Relaxed structures from a DFT study of Si2H6 adsorbed on Ru/Si-terminated CsCl-type RuSi(110) precovered with 14.4 Si per nm²

They can include metastable forms and reference structures, such as a clean host or a free molecule. Learned potentials proposed many of the starting structures, and made any amorphous part.

A slab (H6Ru32Si48), relaxed in rev-vdW-DF2 with the first 32 atoms held:
86
Lattice="10.1525 0 0 -3.3842 9.5719 0 0 0 27.5" pbc="T T F"
Ru 0.846 1.196 6
Si 3.384 1.196 6
Ru 5.922 1.196 6
Si 8.46 1.196 6
Si 0 3.59 6
Ru 2.538 3.59 6
Si 5.076 3.59 6
Ru 7.614 3.59 6
Ru -0.846 5.982 6
Si 1.692 5.982 6
Ru 4.23 5.982 6
Si 6.768 5.982 6
Si -1.692 8.375 6
Ru 0.846 8.375 6
Si 3.384 8.375 6
Ru 5.922 8.375 6
Si 0 0 8.072
Ru 2.538 0 8.072
Si 5.076 0 8.072
Ru 7.614 0 8.072
Ru -0.846 2.393 8.072
Si 1.692 2.393 8.072
Ru 4.23 2.393 8.072
Si 6.768 2.393 8.072
Si -1.692 4.786 8.072
Ru 0.846 4.786 8.072
Si 3.384 4.786 8.072
Ru 5.922 4.786 8.072
Ru -2.538 7.179 8.072
Si 0 7.179 8.072
Ru 2.538 7.179 8.072
Si 5.076 7.179 8.072
Si 3.41 1.226 10.133
Ru 2.536 3.591 10.143
Si 5.085 3.613 10.132
Ru 7.607 3.584 10.123
Si 6.795 6.014 10.132
Si -1.684 8.399 10.133
Ru 0.837 8.371 10.125
Ru 5.919 8.378 10.144
Ru 0.848 1.191 10.152
Ru 5.913 1.187 10.153
Si 8.439 1.15 10.168
Si -0.022 3.545 10.166
Si 1.669 5.937 10.168
Ru -0.855 5.974 10.153
Ru 4.23 5.978 10.151
Si 3.361 8.332 10.167
Si 6.731 2.43 12.12
Si -0.039 7.217 12.127
Si 0.033 0.015 12.24
Ru 2.615 0.115 12.209
Ru 9.147 2.258 12.213
Si 1.714 2.365 12.168
Ru 4.296 2.516 12.232
Ru 0.759 4.611 12.232
Si -1.671 4.742 12.173
Si 3.415 4.802 12.233
Ru 5.998 4.901 12.202
Ru 2.375 7.045 12.215
Si 5.098 7.151 12.168
Ru -2.474 7.302 12.231
Ru 4.142 9.399 12.235
Si 1.712 9.529 12.176
Si 3.973 0.898 14.293
Si 7.358 5.675 14.285
Si 7.693 1.959 14.37
Si 1.087 3.139 14.433
Si 5.994 3.695 14.382
Si 0.921 6.749 14.379
Si 4.473 7.924 14.435
Si -0.775 8.488 14.398
Si 6.285 0.09 14.47
Si -0.222 1.177 14.47
Si 3.607 3.342 14.529
Si -0.483 4.874 14.467
Si 3.159 5.966 14.462
Si 6.995 8.113 14.533
H 5.22 5.868 16.969
H 6.569 2.114 17.234
H 8.105 3.972 17.54
H 3.769 4.11 17.802
Si 5.056 4.836 18.038
Si 6.861 3.326 18.061
H 4.969 5.536 19.356
H 7.115 2.873 19.463

A slab (H6Ru32Si48), relaxed in rev-vdW-DF2 with the first 32 atoms held:
86
Lattice="10.1525 0 0 -3.3842 9.5719 0 0 0 27.5" pbc="T T F"
Ru 0.846 1.196 6
Si 3.384 1.196 6
Ru 5.922 1.196 6
Si 8.46 1.196 6
Si 0 3.59 6
Ru 2.538 3.59 6
Si 5.076 3.59 6
Ru 7.614 3.59 6
Ru -0.846 5.982 6
Si 1.692 5.982 6
Ru 4.23 5.982 6
Si 6.768 5.982 6
Si -1.692 8.375 6
Ru 0.846 8.375 6
Si 3.384 8.375 6
Ru 5.922 8.375 6
Si 0 0 8.072
Ru 2.538 0 8.072
Si 5.076 0 8.072
Ru 7.614 0 8.072
Ru -0.846 2.393 8.072
Si 1.692 2.393 8.072
Ru 4.23 2.393 8.072
Si 6.768 2.393 8.072
Si -1.692 4.786 8.072
Ru 0.846 4.786 8.072
Si 3.384 4.786 8.072
Ru 5.922 4.786 8.072
Ru -2.538 7.179 8.072
Si 0 7.179 8.072
Ru 2.538 7.179 8.072
Si 5.076 7.179 8.072
Si 3.412 1.228 10.137
Ru 2.54 3.589 10.14
Si 5.086 3.613 10.134
Ru 7.607 3.584 10.124
Si 6.795 6.015 10.133
Si -1.681 8.4 10.133
Ru 0.837 8.371 10.125
Ru 5.919 8.378 10.138
Si 8.436 1.149 10.17
Ru 0.847 1.192 10.152
Ru 5.912 1.189 10.156
Si -0.023 3.543 10.163
Si 1.668 5.935 10.169
Ru -0.855 5.975 10.152
Ru 4.229 5.978 10.151
Si 3.36 8.33 10.165
Si 6.73 2.432 12.133
Si -0.042 7.22 12.135
Si 0.028 0.018 12.23
Ru 2.617 0.114 12.21
Ru 9.145 2.255 12.217
Si 1.714 2.363 12.171
Ru 4.296 2.525 12.237
Ru 0.76 4.604 12.222
Si -1.668 4.743 12.168
Si 3.412 4.805 12.232
Ru 6.001 4.904 12.204
Ru 2.374 7.042 12.215
Si 5.093 7.15 12.168
Ru -2.477 7.307 12.224
Ru 4.142 9.392 12.228
Si 1.713 9.528 12.176
Si 3.999 0.929 14.295
Si 7.383 5.713 14.275
Si 7.704 2.002 14.392
Si 1.107 3.165 14.44
Si 6.016 3.745 14.41
Si -0.464 4.9 14.448
Si 0.93 6.783 14.392
Si 4.495 7.953 14.441
Si -0.746 8.539 14.429
Si 6.308 0.119 14.462
Si -0.212 1.208 14.466
Si 3.628 3.384 14.53
Si 3.171 5.999 14.461
Si 7.016 8.171 14.516
H 5.11 5.819 17.033
H -1.056 6.374 17.242
H 8.131 4.159 17.484
H 6.048 7.941 17.745
Si 8.149 5.544 18.048
Si 5.988 6.477 18.049
H -1.483 5.476 19.448
H 5.359 6.304 19.394

A slab (H6Ru32Si48), relaxed in rev-vdW-DF2 with the first 32 atoms held:
86
Lattice="10.1525 0 0 -3.3842 9.5719 0 0 0 27.5" pbc="T T F"
Ru 0.846 1.196 6
Si 3.384 1.196 6
Ru 5.922 1.196 6
Si 8.46 1.196 6
Si 0 3.59 6
Ru 2.538 3.59 6
Si 5.076 3.59 6
Ru 7.614 3.59 6
Ru -0.846 5.982 6
Si 1.692 5.982 6
Ru 4.23 5.982 6
Si 6.768 5.982 6
Si -1.692 8.375 6
Ru 0.846 8.375 6
Si 3.384 8.375 6
Ru 5.922 8.375 6
Si 0 0 8.072
Ru 2.538 0 8.072
Si 5.076 0 8.072
Ru 7.614 0 8.072
Ru -0.846 2.393 8.072
Si 1.692 2.393 8.072
Ru 4.23 2.393 8.072
Si 6.768 2.393 8.072
Si -1.692 4.786 8.072
Ru 0.846 4.786 8.072
Si 3.384 4.786 8.072
Ru 5.922 4.786 8.072
Ru -2.538 7.179 8.072
Si 0 7.179 8.072
Ru 2.538 7.179 8.072
Si 5.076 7.179 8.072
Si 3.412 1.228 10.137
Ru 2.538 3.59 10.142
Si 5.086 3.613 10.134
Ru 7.607 3.583 10.125
Si 6.795 6.015 10.132
Si -1.681 8.4 10.132
Ru 0.837 8.371 10.124
Ru 5.918 8.378 10.138
Si 8.437 1.15 10.169
Ru 0.847 1.192 10.152
Ru 5.912 1.188 10.155
Si -0.023 3.544 10.164
Si 1.667 5.935 10.169
Ru -0.855 5.974 10.152
Ru 4.229 5.978 10.15
Si 3.361 8.33 10.165
Si 6.731 2.43 12.132
Si -0.043 7.22 12.134
Si 0.028 0.017 12.229
Ru 2.617 0.114 12.209
Ru 9.145 2.255 12.218
Si 1.714 2.362 12.169
Ru 4.298 2.523 12.237
Ru 0.76 4.605 12.227
Si -1.668 4.743 12.17
Si 3.414 4.804 12.234
Ru 6 4.904 12.202
Ru 2.374 7.042 12.215
Si 5.093 7.15 12.169
Ru -2.479 7.306 12.221
Ru 4.143 9.392 12.23
Si 1.714 9.526 12.176
Si 3.998 0.924 14.296
Si 7.377 5.71 14.274
Si 7.704 1.998 14.39
Si 1.107 3.163 14.438
Si 6.011 3.736 14.402
Si 0.927 6.773 14.388
Si 4.493 7.946 14.446
Si -0.744 8.533 14.425
Si 6.308 0.115 14.463
Si -0.211 1.205 14.465
Si 3.625 3.375 14.532
Si -0.471 4.893 14.458
Si 3.168 5.993 14.462
Si 7.019 8.17 14.514
H 5.185 6.107 17.022
H -1.014 6.425 17.13
H 6.491 4.159 17.659
H -2.351 8.316 17.863
Si 6.161 5.572 18.02
Si -2.037 6.877 18.123
H 5.501 5.573 19.362
H -1.442 6.763 19.49

A slab (H6Ru32Si48), relaxed in rev-vdW-DF2 with the first 32 atoms held:
86
Lattice="10.1525 0 0 -3.3842 9.5719 0 0 0 27.5" pbc="T T F"
Ru 0.846 1.196 6
Si 3.384 1.196 6
Ru 5.922 1.196 6
Si 8.46 1.196 6
Si 0 3.59 6
Ru 2.538 3.59 6
Si 5.076 3.59 6
Ru 7.614 3.59 6
Ru -0.846 5.982 6
Si 1.692 5.982 6
Ru 4.23 5.982 6
Si 6.768 5.982 6
Si -1.692 8.375 6
Ru 0.846 8.375 6
Si 3.384 8.375 6
Ru 5.922 8.375 6
Si 0 0 8.072
Ru 2.538 0 8.072
Si 5.076 0 8.072
Ru 7.614 0 8.072
Ru -0.846 2.393 8.072
Si 1.692 2.393 8.072
Ru 4.23 2.393 8.072
Si 6.768 2.393 8.072
Si -1.692 4.786 8.072
Ru 0.846 4.786 8.072
Si 3.384 4.786 8.072
Ru 5.922 4.786 8.072
Ru -2.538 7.179 8.072
Si 0 7.179 8.072
Ru 2.538 7.179 8.072
Si 5.076 7.179 8.072
Si 3.412 1.229 10.133
Ru 2.536 3.591 10.139
Si 5.087 3.614 10.133
Ru 7.606 3.585 10.125
Si 6.796 6.014 10.137
Si -1.682 8.399 10.133
Ru 0.838 8.37 10.123
Ru 5.922 8.376 10.14
Si 8.436 1.149 10.169
Ru 0.845 1.192 10.15
Ru 5.913 1.189 10.153
Si -0.024 3.544 10.165
Si 1.668 5.935 10.169
Ru -0.855 5.974 10.155
Ru 4.231 5.977 10.152
Si 3.361 8.329 10.164
Si 6.726 2.434 12.135
Si -0.039 7.219 12.133
Si 0.029 0.019 12.23
Ru 2.616 0.117 12.202
Ru 9.143 2.256 12.215
Si 1.709 2.363 12.169
Ru 4.292 2.522 12.227
Ru 0.759 4.605 12.229
Si -1.67 4.742 12.176
Si 3.412 4.803 12.231
Ru 6.001 4.901 12.209
Ru 2.376 7.041 12.215
Si 5.097 7.149 12.172
Ru -2.473 7.309 12.233
Ru 4.144 9.391 12.226
Si 1.715 9.528 12.17
Si 3.998 0.929 14.278
Si 7.385 5.716 14.294
Si 7.699 1.996 14.392
Si 1.11 3.166 14.444
Si 6.023 3.753 14.427
Si 0.935 6.791 14.391
Si 4.493 7.953 14.442
Si -0.751 8.537 14.412
Si 6.302 0.114 14.455
Si -0.214 1.212 14.459
Si 3.633 3.386 14.521
Si -0.46 4.906 14.462
Si 3.171 5.998 14.463
Si 7.015 8.17 14.528
H 1.842 1.698 17.027
H 1.422 8.702 17.124
H 5.299 1.438 17.692
H -1.99 9.064 17.934
Si 4.5 0.236 18.083
Si 2.204 0.737 18.113
H 1.838 1.353 19.425
H 1.55 9.373 19.446

A slab (H6Ru32Si48), relaxed in rev-vdW-DF2 with the first 32 atoms held:
86
Lattice="10.1525 0 0 -3.3842 9.5719 0 0 0 27.5" pbc="T T F"
Ru 0.846 1.196 6
Si 3.384 1.196 6
Ru 5.922 1.196 6
Si 8.46 1.196 6
Si 0 3.59 6
Ru 2.538 3.59 6
Si 5.076 3.59 6
Ru 7.614 3.59 6
Ru -0.846 5.982 6
Si 1.692 5.982 6
Ru 4.23 5.982 6
Si 6.768 5.982 6
Si -1.692 8.375 6
Ru 0.846 8.375 6
Si 3.384 8.375 6
Ru 5.922 8.375 6
Si 0 0 8.072
Ru 2.538 0 8.072
Si 5.076 0 8.072
Ru 7.614 0 8.072
Ru -0.846 2.393 8.072
Si 1.692 2.393 8.072
Ru 4.23 2.393 8.072
Si 6.768 2.393 8.072
Si -1.692 4.786 8.072
Ru 0.846 4.786 8.072
Si 3.384 4.786 8.072
Ru 5.922 4.786 8.072
Ru -2.538 7.179 8.072
Si 0 7.179 8.072
Ru 2.538 7.179 8.072
Si 5.076 7.179 8.072
Ru 0.845 1.192 10.15
Si 3.412 1.229 10.133
Ru 2.536 3.591 10.139
Si 5.087 3.614 10.133
Ru 7.606 3.585 10.125
Si 6.796 6.014 10.137
Si -1.682 8.399 10.134
Ru 0.838 8.37 10.123
Ru 5.922 8.376 10.14
Si 8.436 1.149 10.169
Ru 5.913 1.189 10.153
Si -0.024 3.544 10.165
Si 1.668 5.935 10.169
Ru -0.855 5.974 10.156
Ru 4.231 5.977 10.152
Si 3.361 8.329 10.164
Si 6.726 2.434 12.135
Si -0.039 7.22 12.133
Si 0.029 0.019 12.229
Ru 2.616 0.117 12.202
Ru 9.142 2.256 12.215
Si 1.709 2.363 12.169
Ru 4.292 2.523 12.227
Ru 0.759 4.604 12.23
Si -1.67 4.742 12.177
Si 3.412 4.804 12.231
Ru 6.001 4.901 12.209
Ru 2.376 7.04 12.215
Si 5.097 7.149 12.172
Ru -2.473 7.309 12.234
Ru 4.144 9.39 12.225
Si 1.715 9.528 12.17
Si 4 0.931 14.278
Si 7.386 5.719 14.294
Si 7.699 1.999 14.393
Si 1.111 3.168 14.445
Si 6.025 3.756 14.428
Si 0.935 6.792 14.392
Si 4.495 7.955 14.442
Si -0.749 8.541 14.413
Si 6.304 0.116 14.454
Si -0.213 1.214 14.458
Si 3.635 3.388 14.521
Si -0.46 4.907 14.462
Si 3.172 6 14.462
Si 7.016 8.175 14.527
H 1.8 1.585 17.016
H 1.452 8.689 17.122
H 5.27 1.439 17.687
H -1.965 8.959 17.971
Si 4.504 0.216 18.081
Si 2.196 0.657 18.119
H 1.824 1.29 19.42
H 1.569 9.367 19.443
